Q: What does PBEsol give for a copper-on-tantalum substitution in trigonal tantalum diboride (TaB$_2$) [#164] (1/18 substitution)?
A: The density of electronic states g(E) within roughly 0.4 eV on either side of the Fermi level is 0.285 states/eV per atom.